Computed values

At the r2SCAN+rVV10//rev-vdW-DF2 level, CHOH* dissociation to COH* + H* on the CoAl(110) surface exposing both Al and Co (remark: the same calculation in rev-vdW-DF2 missed its lab check; no saddle, as the path falls straight to the products; the slab's lower magnetic state isn't used; the top lies below the separated reactants or products) shows a proposed-path barrier height above the adsorbed initial state of -0.25 eV.
According to RPBE//rev-vdW-DF2, the reaction MoH2(cyclo[CCHCHCHCH])(Cp)* → MoH2(Cp)* + cyclo[CCHCHCHCH]* on Si-terminated tetragonal MoSi2(112) (remark: the barrier may be far too high, as the path may not begin at the reactant's lowest pose; an earlier saddle may be higher; no saddle, and the path may rise further) has a proposed-path barrier height above the adsorbed initial state of 0.92 eV.
According to r2SCAN+rVV10//rev-vdW-DF2, Ni(CO)2(a) → Ni(CO)(a) + CO(a), NiSi(111), Ni/Si termination (remark: the same calculation in rev-vdW-DF2 missed its lab check; no saddle was found on the path) has a proposed-path barrier height above the adsorbed initial state of 0.09 eV.
At the optB88-vdW//rev-vdW-DF2 level, the reaction Ru(cyclo[CH2CHCHCHCHCH])(PhEt)* → Ru(PhEt)* + cyclo[CH2CHCHCHCHCH]* on Ru(10-15) (PhEt: ethylbenzene) (remark: the same calculation in rev-vdW-DF2 missed its lab check; the barrier may be far too high, as the path may not begin at the reactant's lowest pose; no saddle, as the path falls straight to the products) shows a proposed-path barrier height above the adsorbed initial state of 0.36 eV.
According to RPBE//rev-vdW-DF2, scission of chemisorbed SiBr into Br and Si adatoms on Si-terminated NbSi2(10-12) (remark: no saddle, as the path falls straight to the products) has a proposed-path barrier height above the adsorbed initial state of 0.74 eV.
At the RPBE//rev-vdW-DF2 level, the reaction I2* → 2 I* on Si-terminated NiSi2(111) (remark: no saddle was found on the path; the top lies below the separated reactants or products) shows a proposed-path barrier height above the adsorbed initial state of -0.11 eV and an E_a,app along the proposed path (gas-phase reactant as reference) of -0.55 eV.
According to optB88-vdW//rev-vdW-DF2, Si3H8(ads) → SiH3SiHSiH3(ads) + H(ads) on Si-terminated IrSi(011) (axes b < a < c) (remark: the same calculation in rev-vdW-DF2 missed its lab check; it probably has a faster way to split; no saddle was found on the path; the top lies below the separated reactants or products) has a proposed-path barrier height above the adsorbed initial state of -0.01 eV and an E_a,app along the proposed path (gas-phase reactant as reference) of -0.64 eV.
According to rev-vdW-DF2, Al(C2H5)2Cl* dissociation to Al(C2H5)2* + Cl* on the Al3Sc(111) surface exposing both Al and Sc (remark: this method missed its lab check; no saddle was found on the path) has a proposed-path barrier height above the adsorbed initial state of 0.10 eV and an E_a,app along the proposed path (gas-phase reactant as reference) of -1.60 eV.
At the RPBE//rev-vdW-DF2 level, BH3* → BH2* + H* on Ir(111) precovered with 7.8 F/nm² (supercell area of 1.03 nm²) (remark: no saddle was found on the path) shows a proposed-path barrier height above the adsorbed initial state of 0.28 eV and a ΔE from the separately adsorbed products to the top of the proposed path of 0.08 eV.
According to r2SCAN+rVV10//rev-vdW-DF2, the reaction AlH(acac)* → Al(acac)* + H* on Mo(110) (acac: acetylacetonate) (remark: the same calculation in rev-vdW-DF2 missed its lab check; no saddle, as the path falls straight to the products) has a proposed-path barrier height above the adsorbed initial state of 0.10 eV.
According to rev-vdW-DF2, Br atom transfer from adsorbed MoOBr3 to the Si-terminated Mo3Si(110) surface, leaving MoOBr2* (remark: this method missed its lab check; no saddle, as the path falls straight to the products) has a proposed-path barrier height above the adsorbed initial state of 0.02 eV.
At the RPBE//rev-vdW-DF2 level, the reaction AlH2(Me-amd)* → AlH(Me-amd)* + H* on Rh(111) (Me-amd: N,N'-dimethylacetamidinate) (remark: a bond is so stretched that an adsorbate may be little more than its pieces; the path may not begin at the reactant's pose; no saddle was found on the path) shows a proposed-path barrier height above the adsorbed initial state of 0.00 eV.
At the optB88-vdW//rev-vdW-DF2 level, the reaction AlH3(N(CH3)3)* → AlH3* + N(CH3)3* on Al-terminated θ-CuAl2(001) precovered with 2.2 dmap per nm² (1.83 nm² cell, dmap: 1-dimethylamino-2-propoxide) (remark: the same calculation in rev-vdW-DF2 missed its lab check on clean surfaces' barriers; the surface itself rearranges; no saddle, and the path may rise further) shows a proposed-path barrier height above the adsorbed initial state of 0.22 eV and an E_a,app along the proposed path (gas-phase reactant as reference) of -0.80 eV.
According to optB88-vdW//rev-vdW-DF2, SiFCH3* dissociation to SiCH3* + F* over the Ru/Si-terminated CsCl-type RuSi(110) slab (remark: the same calculation in rev-vdW-DF2 missed its lab check; no saddle, and the path may rise further; the top lies below the separated reactants or products) has a proposed-path barrier height above the adsorbed initial state of 0.61 eV.
According to rev-vdW-DF2, the reaction AlH2Cl* → AlH2* + Cl* on Al/Ni-terminated NiAl(110) (remark: this method missed its lab check; no saddle was found on the path) has a proposed-path barrier height above the adsorbed initial state of 0.48 eV and an E_a,app along the proposed path (gas-phase reactant as reference) of -1.49 eV.
At the RPBE//rev-vdW-DF2 level, the decomposition of surface-bound Al(CH3)ClF to surface-bound AlClF and CH3 on aluminum-terminated RuAl(100) (remark: no saddle, as the path falls straight to the products) shows a proposed-path barrier height above the adsorbed initial state of 0.94 eV and an E_a,app along the proposed path (gas-phase reactant as reference) of -0.61 eV.
At the rev-vdW-DF2 level, the reaction Ti(CH3)Br3* → TiBr3* + CH3* on Al-terminated Al3Ti(110) (remark: this method missed its lab check; a stray imaginary mode, so a lower structure may lie near; no saddle was found on the path) shows a proposed-path barrier height above the adsorbed initial state of 0.54 eV.
According to RPBE//rev-vdW-DF2, the cleavage of one Cl atom from adsorbed ScCl2 to form ScCl* and Cl* on the Sc/Si termination of ScSi(010) (axes chosen so that c < a < b) (remark: the program warned about an electronic state; no saddle was found on the path) has a proposed-path barrier height above the adsorbed initial state of 0.93 eV.
At the r2SCAN+rVV10//rev-vdW-DF2 level, the TaN(10-11) surface reaction Ta(NH2)I3* → Ta(NH)I3* + H* (ε phase, N-terminated slab) (remark: the same calculation in rev-vdW-DF2 missed its lab check; the barrier may be far too high, as the path may not begin at the reactant's lowest pose; no saddle was found on the path; a reactant or product has no intact minimum; further bonds break past the saddle) shows a proposed-path barrier height above the adsorbed initial state of 0.73 eV.
According to r2SCAN+rVV10//rev-vdW-DF2, CH3NC(CH3)NCH2 ligand loss from Co(CH3NC(CH3)NCH2)(Me-amd)* to give Co(Me-amd)* and CH3NC(CH3)NCH2* on the Co/Si termination of CoSi(100) (Me-amd: N,N'-dimethylacetamidinate) (remark: the same calculation in rev-vdW-DF2 missed its lab check; the energy of spin polarization is rev-vdW-DF2's; no saddle, and the path may rise further; the slab's lower magnetic state isn't used) has a proposed-path barrier height above the adsorbed initial state of 0.55 eV.
At the rev-vdW-DF2 level, the reaction TaCp(CO)3* → Ta(CO)3* + (Cp)* on Si-terminated TaSi2(10-12) (remark: this method missed its lab check; the surface itself rearranges; the barrier may be far too high, as the path may not begin at the reactant's lowest pose; no saddle was found on the path) shows a proposed-path barrier height above the adsorbed initial state of 1.61 eV.
At the optB88-vdW//rev-vdW-DF2 level, the reaction Ti(CH3CH(CH3)O)4(NH3)* → Ti(CH3CH(CH3)O)4* + NH3* on N/Ti-terminated TiN(100) (remark: the same calculation in rev-vdW-DF2 missed its lab check; no saddle was found on the path) shows a proposed-path barrier height above the adsorbed initial state of 0.39 eV.
At the RPBE//rev-vdW-DF2 level, Si2H6* → SiH3SiH2* + H* on Si-terminated C54-TiSi2(111) with preadsorbed N(CH3)2 at 3.7 nm⁻² (supercell area of 1.36 nm²) (remark: an adsorbed state may be short-lived; it may split as it lands; the layer rearranges into a higher form than its reference, and a lower one may exist; the barrier may be far too high, as the top wasn't joined to the reactant; no saddle, as the path falls straight to the products; the reactant is unbound in this method, so this means little) shows a proposed-path barrier height above the adsorbed initial state of 1.81 eV.
According to RPBE//rev-vdW-DF2, the reaction Al(CH3)3* → Al(CH3)2* + CH3* on Ni(111) (remark: it probably has a faster way to split; no saddle, as the path falls straight to the products; the top lies below the separated reactants or products) has a proposed-path barrier height above the adsorbed initial state of -0.01 eV and an E_a,app along the proposed path (gas-phase reactant as reference) of -0.17 eV.
At the r2SCAN+rVV10//rev-vdW-DF2 level, Al(C2H5)3(a) → Al(C2H5)2(a) + C2H5(a), IrAl(110), Al/Ir termination (remark: the same calculation in rev-vdW-DF2 missed its lab check; a bond is so stretched that an adsorbate may be little more than its pieces; it probably has a faster way to split; no saddle, as the path falls straight to the products) shows a proposed-path barrier height above the adsorbed initial state of 0.00 eV.
According to r2SCAN+rVV10//rev-vdW-DF2, Rh(CH2CHCH2)(CH2CHCH)(a) → Rh(CH2CHCH2)(a) + CH2CHCH(a), RhAl(110), Al/Rh termination (remark: the same calculation in rev-vdW-DF2 missed its lab check; no saddle, as the path falls straight to the products) has a proposed-path barrier height above the adsorbed initial state of 1.12 eV.
According to RPBE//rev-vdW-DF2, the decomposition of surface-bound Al(C2H5)2I to surface-bound Al(C2H5)I and C2H5 on aluminum-terminated Al3Ta(110) (remark: no saddle was found on the path) has a proposed-path barrier height above the adsorbed initial state of 0.08 eV and an E_a,app along the proposed path (gas-phase reactant as reference) of -0.50 eV.
According to RPBE//rev-vdW-DF2, Rh(CH2CHCH2)3* decomposition to Rh(CH2CHCH2)2* + CH2CHCH2* on an Si-terminated MnP-type RhSi(011) slab with axes labelled so that b < a < c (remark: no saddle, and the path may rise further) has a proposed-path barrier height above the adsorbed initial state of 0.19 eV and an E_a,app along the proposed path (gas-phase reactant as reference) of 0.00 eV.
According to r2SCAN+rVV10//rev-vdW-DF2, SiHI(ads) → SiH(ads) + I(ads) on Si-terminated tetragonal WSi2(112) (remark: the same calculation in rev-vdW-DF2 missed its lab check; no saddle was found on the path) has a proposed-path barrier height above the adsorbed initial state of 0.17 eV.
According to rev-vdW-DF2, the reaction Al(CH3CH(CH2)CH3)2(Cp)* → Al(CH3CH(CH2)CH3)2* + (Cp)* on Al-terminated γ-TiAl(110) (remark: this method missed its lab check; no saddle was found on the path; the top lies below the separated reactants or products) has a proposed-path barrier height above the adsorbed initial state of -0.02 eV and an E_a,app along the proposed path (gas-phase reactant as reference) of -0.92 eV.
At the r2SCAN+rVV10//rev-vdW-DF2 level, the reaction WOCl4* → WOCl3* + Cl* on W(110) (remark: the same calculation in rev-vdW-DF2 missed its lab check; it probably has a faster way to split; no saddle, as the path falls straight to the products; the top lies below the separated reactants or products) shows a proposed-path barrier height above the adsorbed initial state of -0.03 eV and an E_a,app along the proposed path (gas-phase reactant as reference) of -5.35 eV.